Simulation summary

Q: What does LDA give for ordered HfSb$_{0.5}$As$_{0.5}$Bi (#99) (remark: doubtful)?
A: The mean density of states in a window of roughly ±0.4 eV centred on E$_F$ is 0.290 states/eV per atom.

Task: estimate the HSE06 result for ordered Ag$_2$AuTa$_{0.5}$Nb$_{0.5}$Se$_4$ (#115).
Answer: calculated band gap 2.00 eV

Q: What does PBEsol+SOC give for Ba$_2$CaRuO$_6$ (#87) (remark: not the ground state)?
A: The mean density of states in a window of roughly ±0.2 eV centred on E$_F$ is 0.533 states/eV per atom, the highest spin moment of any atom is 1.144 Bohr magnetons and the largest single-atom μ$_{orb}$ (magnitude) is 0.064 Bohr magnetons.

Q: What does HISS give for PdInSn (#131)?
A: The average volume per atom is 21.9 Å³/atom.